Simulation summary

MACE-MPA-0 (machine-learned potential) gives TaAlO4(0 0 1) surface (space group C2/m) (slab thickness = 12.4 Å) a surface energy of 0.77 J/m2.

LDA predicts that the (110) surface of LiPd2Cu (space group Fm-3m) (4.2 Å film) has a work function of 4.69 eV.